Simulation summary

We ran HSE06@PBE on GaAlN2 (space group P3m1) and found that its calculated lowest direct bandgap is 3.845 eV.

When GeSiO4 (space group P321) (at 3 GPa) is calculated with r2SCAN, the calculated lowest direct bandgap is 4.812 eV.

When a sheet of Sn2Pt2S4Te3Se is calculated with HSEsol (remark: doubtful: the gap is so narrow that the bands may be crossed or inverted), the calculated lowest direct bandgap is 0.140 eV.

We ran PBE+D3 on InAl3O6 (space group R32) (+2% biaxial strain in the (0001) plane) and found that its calculated lowest direct bandgap is 3.544 eV.

We ran GW (G₀W₀@LDA) on tetragonal BaTiO3 (space group P4mm) and found that its calculated lowest direct bandgap is 3.808 eV. Experiment gives BaTiO3 (P4mm) a smallest direct gap of 3.05 eV (298 K, optical absorption).

When WMo3S6Se2 (space group Pm, No. 6) (-1% strain applied along the [010] axis) is calculated with PBE0@PBE, the calculated lowest direct bandgap is 2.559 eV.

We ran PBE+D3(BJ) on silicon diselenide (space group Ibam, No. 72) and found that its calculated lowest direct bandgap is 1.755 eV.

We ran LDA on Sn2S3Se (space group P3m1) (+1.5% shear strain between [11-20] and [1-100]) and found that its calculated lowest direct bandgap is 0.880 eV.

We ran HSE06@PBE on Ge2SiN4 (space group I-42d, No. 122) ((100) biaxial strain, ε = -2.25%) and found that its calculated lowest direct bandgap is 4.309 eV.

We ran PBEsol on PbZnSe2 (space group P3m1, No. 156) (pressurized to 4 GPa) and found that its calculated lowest direct bandgap is 1.204 eV.

We ran HSE06 on Cd2SeTe (space group P-4m2, No. 115) and found that its calculated lowest direct bandgap is 1.227 eV.

When Ga3AlP3As (space group R3m, No. 160) is calculated with GW (G₀W₀@PBE), the calculated lowest direct bandgap is 2.294 eV.